Crystal	Symmetry	Theory	Magnetic moment [μB per atom]
SrLaMg	I4mm, #107	DFT-r2SCAN	0.00
MnPdZnGa	F4̄3m, #216	DFT-r2SCAN	1.00
C₂H₅FeN₂O₂S	P2₁/c, #14	r2SCAN+rVV10	0.00
Ti₃V₃Au₂	R32, #155	DFT-r2SCAN	0.00
LiYUS₄	Imma, #74	r2SCAN+rVV10	0.29
nickel(III) sulfate	R3̄, #148	r2SCAN+U	0.00
Zr2Ta3Fe	P63/mmc	DFT-r2SCAN	0.03
Ce₂C₂Cl	C2/c, #15	DFT-r2SCAN	0.00
Co₂Zn	C2/m, #12	DFT-r2SCAN	1.10
V6Cr5Ga	Immm	DFT-r2SCAN	0.05
Li2RhCl6	P21/c	DFT-r2SCAN	0.00
C5H12MnN2O9	P-1	r2SCAN+U+rVV10	0.00
Sr2EuTl3	P4/mmm	DFT-r2SCAN	0.00
FeIrGa	P6̄2m, #189	DFT-r2SCAN	1.15
ScFe₄Ga₄Al₄	I4/mmm, #139	DFT-r2SCAN	0.57
V3WO4(PO4)4	P2	r2SCAN+U+rVV10	0.04
Hf₃FeZn	Fmmm, #69	DFT-r2SCAN	0.00
K2LiCuF6	Fm-3m	DFT-r2SCAN	0.00
Rb₃LiV₂Cl₉	C2/m, #12	r2SCAN+U+rVV10	0.00
Na₂FeTcF₈	Cmmm, #65	r2SCAN+U	0.08
BiCrS₂	R3̄m, #166	DFT-r2SCAN	0.00
Na₂CrF₅	C2/c, #15	r2SCAN+U	0.38
K2Os3VO12	Cm	DFT-r2SCAN	0.00
V₂CrRh	P4/mmm, #123	DFT-r2SCAN	0.27
Fe3Ga	Immm	DFT-r2SCAN	1.91
MnIrPdAl	I-4m2	DFT-r2SCAN	0.00
NaBr2F8	I422	DFT-r2SCAN	0.09
Zr₆FeZn	C2/m, #12	DFT-r2SCAN	0.00
BaMg₂MnSe₄	Cmcm, #63	r2SCAN+rVV10	0.00
6H-Ba₃EuRu₂O₉	-	DFT-r2SCAN	0.17
Chevrel-phase EuMo₆Se₈	-	DFT-r2SCAN	0.00
Pu₂Cl₃F₂	C2/m, #12	r2SCAN+U	1.57